We ran DFT (r2SCAN) on Mg₂AuIn [P4/mmm, tetragonal] (remark: metallic, and in good metals electrons carry most of the heat) and found that its B/G is 3.04, its compressional wave velocity is 3.41 km/s, its shear wave velocity is 1.63 km/s, its average elastic wave velocity v_m is 1.83 km/s, its θ_D is 201 K and its lower limit of lattice thermal conductivity is 0.50 W/(m·K).
We ran r²SCAN+U on BaWF₅ [C2/c, monoclinic] and found that its electron effective mass along c is 0.45 m_0, its effective mass of electrons along the crystallographic b axis is 0.65 m_0 and its conduction-band effective mass along the bc-plane normal is 0.85 m_0.
We ran DFT (r2SCAN) on Sc₅Ir₆In [Immm, orthorhombic] and found that its Im ε_inter at ħω = 3 eV is 7.5 and its Im ε_inter at ħω = 5 eV is 17.
We ran DFT (r2SCAN) on BaMnRuAs₂ [I4̄m2, tetragonal] and found that its arsenic electric field gradient (V_zz) is 3.19 ×10²¹ V/m², its asymmetry parameter of the electric field gradient at As is 0.46, its magnitude of the As quadrupole coupling constant is 24.0 MHz and its highest zero-field quadrupole resonance frequency of the As nuclei is 12.4 MHz.
We ran r²SCAN+rVV10 on V2Te3 [C2/m] and found that its shear modulus G is 34.3 GPa, its elastic modulus is 85.2 GPa, its Poisson ratio (ν) is 0.24, its ρ is 6.62 g cm⁻³, its inverse volume compressibility is 54.0 GPa and its A_U is 0.77.
We ran DFT (r2SCAN) on BaCo2GeP [I4mm] and found that its formation energy is -0.60 eV atom⁻¹.
We ran DFT (r2SCAN) on the 193Ir Mössbauer spectrum of IrPtZnAl [P4mm] and found that its isomeric shift of iridium referred to Ir metal is -0.88 mm/s.
We ran DFT (r2SCAN) on La₂TiIr₄Ga₃ [P4̄m2, tetragonal] and found that its mean interband ε″ (800–2500 nm) is 34.
We ran DFT (r2SCAN) on Mg₆PdGa [I4/mmm, tetragonal] and found that its computed band gap is 0.00 eV.
When Sc3GaTe2 [C2/m] is calculated with DFT (r2SCAN), the second-order elastic constant C46 is 14.7 GPa.
We ran hybrid DFT (HSE06) on NiPt₂O₆ [P3̄1m, trigonal] and found that its magnitude of the largest Ni magnetic moment within atomic spheres is 1.76 μ_B, its magnitude of the largest O magnetic moment within atomic spheres is 0.28 μ_B and its magnitude of the largest Pt magnetic moment within atomic spheres is 0.21 μ_B.
We ran DFT (r2SCAN) on TiPdZnAl [F4̄3m, cubic] and found that its ⟨V_Bader⟩(Ti) is 10.4 Å^3, its ⟨V_Bader⟩(Pd) is 23.0 Å^3, its ⟨V_Bader⟩(Zn) is 16.6 Å^3 and its ⟨V_Bader⟩(Al) is 9.4 Å^3.
When Ti₃PtAl₂N [Fd3̄m, cubic] is calculated with DFT (r2SCAN), the Bader partial charge averaged over Ti sites is 1.34 e, the Bader partial charge averaged over Pt sites is -4.20 e, the Bader partial charge averaged over Al sites is 1.05 e and the Bader partial charge averaged over N sites is -1.92 e.
We ran r²SCAN+U on BeGaVO₄ [Cmcm, orthorhombic] and found that its electron effective mass m* is 9.50 m_0.
When Ni3Cu4Zn [C2/m] is calculated with DFT (r2SCAN), the second-order elastic constant C11 is 320 GPa, the second-order elastic constant C12 is 115 GPa, the second-order elastic constant C13 is 103 GPa, the second-order elastic constant C22 is 287 GPa, the second-order elastic constant C23 is 130 GPa and the second-order elastic constant C33 is 306 GPa.
When Y₂W₂C₃ [C2/m, monoclinic] is calculated with DFT (r2SCAN), the L* (CIELAB colour) is 72, the CIELAB red-green coordinate a* is 3, the CIELAB yellow-blue coordinate b* is 9 and the colour coordinate C* (CIELAB) is 10.
When Na3Cd2PdO6 [C2/m] is calculated with DFT (r2SCAN), the formation energy is -1.22 eV atom⁻¹.
We ran DFT (r2SCAN) on TbCo12B6 [R-3m] and found that its bulk modulus B_0 is 218 GPa.
When Hf₂V₂Ru [I4/mmm, tetragonal] is calculated with DFT (r2SCAN), the mean atomic volume is 17.0 A^3/atom.
When Li₂CaThTe₄ [P2/m, monoclinic] is calculated with r²SCAN+rVV10, the hole eff. mass (4° from bc-plane normal) is 0.38 m_0, the valence-band hole effective mass at an angle of 4° to c is 1.8 m_0 and the hole effective mass along the b axis is 2.0 m_0.
When Y3Sc2S7 [C2/m] is calculated with DFT (r2SCAN), the absorption cross section per unit volume of a small sphere in water from 400 to 700 nm is 1.6 μm²/μm³ and the absorption cross section per unit volume of a small sphere in water from 700 to 1350 nm is 8.5 μm²/μm³.
When Co₂ZrGe₄O₁₂ [P4/nbm, tetragonal] is calculated with r²SCAN+U, the cobalt electric field gradient (V_zz) is 11.2 ×10²¹ V/m², the asymmetry parameter of the electric field gradient at Co is 0.51, the magnitude of the Co quadrupole coupling constant is 114 MHz, the highest zero-field quadrupole resonance frequency of the Co nuclei is 23.7 MHz, the zirconium electric field gradient (V_zz) is 8.74 ×10²¹ V/m² and the asymmetry parameter of the electric field gradient at Zr is 0.00.
When FeNi₃ [C2/m, monoclinic] is calculated with DFT (r2SCAN), the second-order elastic constant C11 is 387 GPa, the second-order elastic constant C12 is 98.3 GPa, the second-order elastic constant C13 is 143 GPa, the second-order elastic constant C22 is 363 GPa, the second-order elastic constant C23 is 142 GPa and the second-order elastic constant C33 is 321 GPa.
When Mg₆NiAu₅ [Cmmm, orthorhombic] is calculated with DFT (r2SCAN), the PDOS(E_F) of nickel 3d orbitals per eV per atom of Ni is 0.64 and the PDOS(E_F) of gold 5d orbitals per eV per atom of Au is 0.046.